{"compound": "K₂CeF₆", "space_group": "P-62m", "method": "r²SCAN+rVV10", "asymmetry parameter of the electric field gradient at the potassium site": 0.00, "³⁹K quadrupole coupling constant CQ [MHz]": 3.59}
{"compound": "K₂ZrH₆", "space_group": "P-62m", "method": "r²SCAN+rVV10", "asymmetry parameter of the electric field gradient at the potassium site": 0.00, "³⁹K quadrupole coupling constant CQ [MHz]": 4.09}